| Compound | Space group | System | Theory | Result |
|---|---|---|---|---|
| (10-10) Au<sub>2</sub>CuSn<sub>3</sub> surface | P-3m1 | 11.1 Å slab | r²SCAN | density of states N(E) averaged over approximately E<sub>F</sub> ± 0.2 eV 0.441 states/eV per atom |
| InAlO<sub>3</sub> | R3c | - | SevenNet-l3i5 (machine-learned potential) | atomic volume 10.6 Å^3/atom |